FeCo5 (space group #12); r²SCAN; average net Bader charge per Fe atom: 0.27 e; average net Bader charge per Co atom: -0.05 e
C28H22N2O18Sm2 (space group #2); r²SCAN+rVV10; average net Bader charge per N atom: -1.38 e; average net Bader charge per H atom: 0.30 e; average net Bader charge per Sm atom: 2.33 e; average net Bader charge per C atom: 0.51 e; average net Bader charge per O atom: -1.27 e
Tl4ZnBr6 (space group #128); r²SCAN+rVV10; average net Bader charge per Tl atom: 0.67 e; average net Bader charge per Zn atom: 1.06 e; average net Bader charge per Br atom: -0.63 e
CaNi2In9 (space group #191); r²SCAN; average net Bader charge per Ca atom: 1.40 e; average net Bader charge per Ni atom: -0.53 e; average net Bader charge per In atom: -0.04 e
C18H15Br2Sb (space group Fdd2); r²SCAN+rVV10; average net Bader charge per C atom: -0.09 e; average net Bader charge per Sb atom: 1.79 e; average net Bader charge per H atom: 0.06 e; average net Bader charge per Br atom: -0.58 e
Zr2NH2 (space group #164); r²SCAN; average net Bader charge per Zr atom: 1.77 e; average net Bader charge per N atom: -1.94 e; average net Bader charge per H atom: -0.80 e
C7H14N4O3 (space group #2); r²SCAN+rVV10; average net Bader charge per C atom: 0.72 e; average net Bader charge per H atom: 0.30 e; average net Bader charge per O atom: -1.27 e; average net Bader charge per N atom: -1.34 e
PdAu2Sn4 (space group #12); r²SCAN; average net Bader charge per Pd atom: -0.64 e; average net Bader charge per Au atom: -0.86 e; average net Bader charge per Sn atom: 0.59 e
Ag2BiCuF8 (space group P-1); r²SCAN+U; average net Bader charge per Ag atom: 1.07 e; average net Bader charge per Bi atom: 2.29 e; average net Bader charge per Cu atom: 1.41 e; average net Bader charge per F atom: -0.73 e
WCo3Ni4 (space group I4/mmm); r²SCAN; average net Bader charge per W atom: 0.78 e; average net Bader charge per Co atom: 0.03 e; average net Bader charge per Ni atom: -0.22 e
C6H6 (space group Pbca); r²SCAN+rVV10; average net Bader charge per C atom: -0.05 e; average net Bader charge per H atom: 0.05 e
NaAgGa2S4 (space group #82); r²SCAN; average net Bader charge per Na atom: 0.85 e; average net Bader charge per Ag atom: 0.44 e; average net Bader charge per Ga atom: 1.33 e; average net Bader charge per S atom: -0.99 e
HgNiO2 (space group #166); r²SCAN+U; average net Bader charge per Hg atom: 0.79 e; average net Bader charge per Ni atom: 1.35 e; average net Bader charge per O atom: -1.07 e
Ti3Rh4Zn (space group #123); r²SCAN; average net Bader charge per Ti atom: 1.50 e; average net Bader charge per Rh atom: -1.19 e; average net Bader charge per Zn atom: 0.27 e
Ce2Rh2Ga (space group #2); r²SCAN; average net Bader charge per Ce atom: 1.25 e; average net Bader charge per Rh atom: -1.12 e; average net Bader charge per Ga atom: -0.26 e
BaNp6F25 (space group R-3m); r²SCAN+U; average net Bader charge per Ba atom: 1.83 e; average net Bader charge per Np atom: 2.83 e; average net Bader charge per F atom: -0.75 e